DFT results

MnCo4Al5 (P4/mmm) | MACE-MPA-0 (machine-learned potential) | shear modulus (Hill average): 100.5 GPa | Young's modulus (Hill average): 248.7 GPa | elastic constant C11: 277.9 GPa | elastic constant C12: 106.9 GPa | elastic constant C13: 115.7 GPa | elastic constant C33: 200.1 GPa
Sc2Si3Ge3 (C2/m) | PET-OMat-S (machine-learned potential) | shear modulus (Hill average): 54.09 GPa | Young's modulus (Hill average): 133.1 GPa | highest zone-centre vibration of the computed cell: 380.5 cm⁻¹ | Poisson's ratio (Hill average): 0.230 | longitudinal speed of sound in a polycrystal: 5.808 km/s | transverse speed of sound in a polycrystal: 3.440 km/s
K4Li3AgSe4 (I-42m) | PET-MAD-S 1.6 (machine-learned potential) | shear modulus (Hill average): 15.31 GPa | Young's modulus (Hill average): 38.37 GPa | highest zone-centre vibration of the computed cell: 339.8 cm⁻¹ | energy of mixing from KAgSe and KLiSe in the P4/nmm structure: 3.318 meV/atom | Poisson's ratio (Hill average): 0.253 | longitudinal speed of sound in a polycrystal: 3.731 km/s
LaCu2AsP (Cmcm) | MACE-MPA-0 (machine-learned potential) | shear modulus (Hill average): 32.20 GPa | Young's modulus (Hill average): 85.81 GPa | highest zone-centre vibration of the computed cell: 258.5 cm⁻¹ | energy of mixing from LaCu2P2 and LaCu2As2 in the I4/mmm structure: -5.371 meV/atom | Poisson's ratio (Hill average): 0.332 | longitudinal speed of sound in a polycrystal: 4.307 km/s
AgNa2PO4 (I-42m) | SevenNet-0 (machine-learned potential) | shear modulus (Hill average): 18.17 GPa | Young's modulus (Hill average): 49.11 GPa | elastic constant C11: 85.74 GPa | elastic constant C12: 48.86 GPa | elastic constant C13: 40.94 GPa | elastic constant C33: 68.24 GPa
PbSn7Pd7 (Pm) | PET-MAD-S 1.6 (machine-learned potential) | shear modulus (Hill average): 28.17 GPa | Young's modulus (Hill average): 76.12 GPa | highest zone-centre vibration of the computed cell: 200.9 cm⁻¹ | energy of mixing from Pd7Sn8 and Pd7Pb8 in the P2/m structure: 6.923 meV/atom | Poisson's ratio (Hill average): 0.351 | longitudinal speed of sound in a polycrystal: 3.568 km/s
Cu2Pb3SrO4F4 (Amm2) | SevenNet-l3i5 (machine-learned potential) | shear modulus (Hill average): 28.09 GPa | Young's modulus (Hill average): 74.01 GPa | highest zone-centre vibration of the computed cell: 380.7 cm⁻¹ | energy of mixing from Sr2CuO2F2 and Pb2CuO2F2 in the I4/mmm structure: -6.383 meV/atom | Poisson's ratio (Hill average): 0.317 | longitudinal speed of sound in a polycrystal: 3.743 km/s
Ga3AlCu8Y2 (P-4m2) | SevenNet-l3i5 (machine-learned potential) | shear modulus (Hill average): 32.37 GPa | Young's modulus (Hill average): 88.37 GPa | highest zone-centre vibration of the computed cell: 384.8 cm⁻¹ | energy of mixing from YCu4Al2 and YCu4Ga2 in the I4/mmm structure: -4.838 meV/atom | Poisson's ratio (Hill average): 0.365 | longitudinal speed of sound in a polycrystal: 4.580 km/s
Mo3V8Hf (P3m1) | PET-OMat-S (machine-learned potential) | shear modulus (Hill average): 59.67 GPa | Young's modulus (Hill average): 161.5 GPa | elastic constant C11: 273.7 GPa | elastic constant C12: 140.5 GPa | elastic constant C13: 143.3 GPa | elastic constant C33: 252.8 GPa
AgCaSr (I4mm) | PET-OMat-S (machine-learned potential) | shear modulus (Hill average): 11.41 GPa | Young's modulus (Hill average): 29.15 GPa | elastic constant C11: 39.83 GPa | elastic constant C12: 12.96 GPa | elastic constant C13: 14.43 GPa | elastic constant C33: 33.81 GPa
MgBaGe (Pnma) | PET-OMAD-S (machine-learned potential) | shear modulus (Hill average): 25.26 GPa | Young's modulus (Hill average): 61.17 GPa | highest zone-centre vibration of the computed cell: 228.5 cm⁻¹ | Poisson's ratio (Hill average): 0.211 | longitudinal speed of sound in a polycrystal: 3.816 km/s | transverse speed of sound in a polycrystal: 2.311 km/s
Zr3Ni4Si4 (Immm) | MACE-MPA-0 (machine-learned potential) | shear modulus (Hill average): 107.3 GPa | Young's modulus (Hill average): 265.4 GPa | highest zone-centre vibration of the computed cell: 381.4 cm⁻¹ | Poisson's ratio (Hill average): 0.237 | longitudinal speed of sound in a polycrystal: 6.916 km/s | transverse speed of sound in a polycrystal: 4.062 km/s
Ga3Sc10As3 (P-62m) | PET-OMAD-S (machine-learned potential) | shear modulus (Hill average): 60.20 GPa | Young's modulus (Hill average): 144.6 GPa | elastic constant C11: 179.4 GPa | elastic constant C12: 49.27 GPa | elastic constant C13: 35.16 GPa | elastic constant C33: 135.7 GPa
BaYBi (I4/mmm) | PET-OMAD-S (machine-learned potential) | shear modulus (Hill average): 17.40 GPa | Young's modulus (Hill average): 44.00 GPa | elastic constant C11: 57.56 GPa | elastic constant C12: 16.80 GPa | elastic constant C13: 18.37 GPa | elastic constant C33: 58.23 GPa
InCdAgSe3 (Cm) | GGA-PBEsol | shear modulus (Hill average): 14.30 GPa | Young's modulus (Hill average): 39.35 GPa | Poisson's ratio (Hill average): 0.376 | longitudinal speed of sound in a polycrystal: 3.540 km/s | transverse speed of sound in a polycrystal: 1.579 km/s | elastic Debye temperature: 175.5 K
Fe3Ru6Ti2HfC3 (C2/m) | PET-OMat-S (machine-learned potential) | shear modulus (Hill average): 155.3 GPa | Young's modulus (Hill average): 383.6 GPa | highest zone-centre vibration of the computed cell: 738.0 cm⁻¹ | energy of mixing from HfRu2FeC and TiRu2FeC in the P4/mmm structure: 2.026 meV/atom | Poisson's ratio (Hill average): 0.235 | longitudinal speed of sound in a polycrystal: 6.800 km/s
Cu3AgTi2 (P3m1) | MACE-MPA-0 (machine-learned potential) | shear modulus (Hill average): 19.45 GPa | Young's modulus (Hill average): 55.11 GPa | elastic constant C11: 130.2 GPa | elastic constant C12: 115.4 GPa | elastic constant C13: 78.68 GPa | elastic constant C33: 190.5 GPa
CoPtCu2 (I-4m2) | MACE-MPA-0 (machine-learned potential) | shear modulus (Hill average): 60.11 GPa | Young's modulus (Hill average): 160.7 GPa | elastic constant C11: 199.7 GPa | elastic constant C12: 136.1 GPa | elastic constant C13: 147.6 GPa | elastic constant C33: 224.1 GPa
PdNiCo6Fe6 (Amm2) | EAM (force field) | shear modulus (Hill average): 60.86 GPa | Young's modulus (Hill average): 164.1 GPa | highest zone-centre vibration of the computed cell: 320.5 cm⁻¹ | energy of mixing from Fe3Co3Pd and Fe3Co3Ni in the I4mm structure: 4.829 meV/atom | Poisson's ratio (Hill average): 0.348 | longitudinal speed of sound in a polycrystal: 5.470 km/s
MnFe3Al2B4 (Cm) | SevenNet-l3i5 (machine-learned potential) | shear modulus (Hill average): 93.98 GPa | Young's modulus (Hill average): 244.6 GPa | highest zone-centre vibration of the computed cell: 742.5 cm⁻¹ | energy of mixing from Mn2AlB2 and Fe2AlB2 in the Cmmm structure: -4.885 meV/atom | Poisson's ratio (Hill average): 0.301 | longitudinal speed of sound in a polycrystal: 7.546 km/s
CaTlSbCl6 (P312) | SevenNet-l3i5 (machine-learned potential) | shear modulus (Hill average): 3.37 GPa | Young's modulus (Hill average): 9.25 GPa | elastic constant C11: 23.85 GPa | elastic constant C12: 14.77 GPa | elastic constant C13: 7.79 GPa | elastic constant C33: 12.30 GPa
H2HgNCl (Pmma) | MACE-MPA-0+D3(BJ) (machine-learned potential) | shear modulus (Hill average): 9.89 GPa | Young's modulus (Hill average): 27.20 GPa | Poisson's ratio (Hill average): 0.374
AgPt3O6 (Cmmm) | MACE-MPA-0 (machine-learned potential) | shear modulus (Hill average): 56.16 GPa | Young's modulus (Hill average): 151.3 GPa | Poisson's ratio (Hill average): 0.347 | longitudinal speed of sound in a polycrystal: 4.709 km/s | transverse speed of sound in a polycrystal: 2.276 km/s | elastic Debye temperature: 331.9 K
Zn2PtPd2O8 (C2/m) | MACE-MPA-0 (machine-learned potential) | shear modulus (Hill average): 28.10 GPa | Young's modulus (Hill average): 78.16 GPa | highest zone-centre vibration of the computed cell: 596.5 cm⁻¹ | energy of mixing from Pd3Zn2O8 and Pt3Zn2O8 in the C2/m structure: -0.023 meV/atom | Poisson's ratio (Hill average): 0.391 | longitudinal speed of sound in a polycrystal: 4.681 km/s